Q: What does DFT (r2SCAN) give for orthorhombic Hg2Cd4S3Se3 in No. 25?
A: The a is 4.267 Å, the unit cell dimension b is 4.268 Å and the unit-cell edge length c is 17.98 Å.

Task: estimate the DFT (r2SCAN) result for H(i)^0 in tetragonal CoRu3Sc4 in No. 139 (supercell size: 32 atoms, reference: pure elements).
Answer: formation energy E_f -0.85 eV

Task: estimate the BLYP result for tetragonal SrCsCl3 in No. 127.
Answer: cell volume per atom 38.3 Å3/atom

Task: estimate the r²SCAN+SOC result for Ta substituting for Nb in Nb2IrRh in P4/mmm (1 in 16) (remark: doubtful: it includes the strain energy of another functional's geometry).
Answer: ΔE_sub -0.14 eV

Task: estimate the DFT (r2SCAN) result for MoIr6Ga in P4/mmm.
Answer: density 19.15 g/cm³, mean nearest-neighbour distance 2.702 Å, a 5.455 Å, unit-cell edge length c 3.843 Å and average distance from Ir to its 12 nearest neighbors 2.724 Å

Task: estimate the TASK result for a slab model of the (11-20) surface of ZnBeS2 (approx. thickness: 7 Å, orientation: {110} (parent cubic basis)).
Answer: calculated band-gap energy 4.43 eV

Task: estimate the DFT (r2SCAN) result for the (110) facet of tetragonal Zn4Pt5Zr in No. 123 (t_film = 4.1 Å).
Answer: mean nearest-neighbour distance 2.638 Å, film thickness (nucleus to nucleus) 2.595 Å and minimum nearest-neighbour distance 2.598 Å

Q: What does r²SCAN+SOC give for C(i)^0 in tetragonal Rh6HfSb in No. 123 (32 atoms/cell)?
A: The average DOS within approximately ±0.4 eV of the Fermi level is 0.640 states/eV per atom.

Q: What does DFT (PBEsol) give for a (10-10) film of LiTl2TiCl6 (about 12 Å thick (on the ordered crystal's own axes), with Br for the outermost Cl)?
A: The mean nearest-neighbour distance is 2.572 Å, the height difference Δz between the highest and lowest atoms is 10.21 Å and the substituent–host nearest-neighbor distance in the film is 2.535 Å.

Q: What does MS1 give for the (010) surface of FrPbBi in Imm2 (10.8 Å film)?
A: The EA is 2.85 eV.

Task: estimate the DFT (r2SCAN) result for Cr(Co) in double perovskite WCoBa2O6 (1/4 substitution).
Answer: average DOS within approximately ±0.4 eV of the Fermi level 0.192 states/eV per atom, spin polarisation near the Fermi level -98.51 %, net spin magnetization integrated over the cell 11 μB and maximum atom-resolved spin moment 2.750 μB

Q: What does r²SCAN+D3(BJ)-ATM give for orthorhombic Zr5C4N in No. 71?
A: The calculated band-gap energy is 0.00 eV.

Q: What does hybrid DFT (HSE06) give for tetragonal Cu11ZnCa2Ge4 in No. 139?
A: The calculated band-gap energy is 0.00 eV.

Task: estimate the DFT (r2SCAN) result for Pb substituting for Al (site 9 of 9) in PtAgCuAl9 in P4mm (1 in 36).
Answer: average DOS within approximately ±0.4 eV of the Fermi level 0.293 states/eV per atom

Task: estimate the WC result for V(Al)^0 in tetragonal SnAlPt5 in No. 123 (28 atoms/cell).
Answer: average DOS within approximately ±0.4 eV of the Fermi level 0.709 states/eV per atom

Task: estimate the DFT (PBEsol) result for a slab model of the (100) surface of Ba2As (~10 Å thick, outermost Ba replaced by La).
Answer: average DOS within approximately ±0.2 eV of the Fermi level 0.553 states/eV per atom

Q: What does hybrid DFT (HSE06) give for H(O) (site 2 of 4) in monoclinic TiYSi2O7 in No. 5 (4.76% H-doped)?
A: The calculated maximum bandgap in the neighbourhood of the Fermi energy is 2.652 eV, the calculated ε(lowest unoccupied) − ε(highest occupied) is 1.569 eV, the net spin magnetization integrated over the cell is 4 μB and the maximum atom-resolved spin moment is 1.309 μB.

Task: estimate the BEEF-vdW result for tetragonal Zn2AuMg3 in No. 123 (remark: without LO-TO splitting).
Answer: highest-frequency Γ mode without LO–TO splitting 246 1/cm

Task: estimate the hybrid DFT (HSE06) result for the (10-10) facet of trigonal Al6PdLa2 in No. 164 (t_film = 15.7 Å).
Answer: calculated band-gap energy 0.00 eV

Q: What does hybrid DFT (HSE06) give for the (100) facet of orthorhombic YB in No. 63 (t_film = 8.8 Å)?
A: The calculated band-gap energy is 0.00 eV.

Q: What does HSE12s give for the (110) facet of orthorhombic GaBa4O in No. 31 (t_film = 12.4 Å)?
A: The WF is 2.37 eV.

Q: What does DFT-LDA give for Sb(Sn) in trigonal SnTiSe4 in No. 164 (1/6 substitution) (remark: doubtful: it includes the strain energy of another functional's geometry)?
A: The ΔE_sub is 0.67 eV.

Q: What does MACE-MPA-0 (machine-learned potential) give for Nb(Ta) in tetragonal TaTiGe in No. 139 (1/10 substitution)?
A: The ΔE_sub is -0.26 eV.

Task: estimate the PET-MAD-S 1.6 (machine-learned potential) result for Nb(Ti)^0 in trigonal Nb3Ti3Ge2Si in No. 157 (supercell size: 27 atoms, reference: pure elements).
Answer: formation energy E_f 0.51 eV